Calculated properties

DFT-r2SCAN run on Pt2SiGe (Pmc21) finished: average nearest-neighbor distance around Ge (CN = 8) = 2.667 Å